First-principles data

| Compound | System | Method | Remark | Thermochemical threshold energy at 0 K [eV] |
|---|---|---|---|---|
| the gas-phase ion-pair formation e⁻ + EtC≡CEt → CH3CH2CCCH2CH2⁺ (rearranged) + H⁻ + e⁻ | parent molecule: 3-hexyne | CCSD(T)//ωB97X-D3(BJ) | not checked against measurements | 10.25 |
| EI fragmentation AuS + e⁻ → S⁺ + Au + 2e⁻ in the gas phase | - | PBE0-D3(BJ)//ωB97X-D3(BJ) | not checked against measurements; includes a large, rough spin-orbit shift | 13.15 |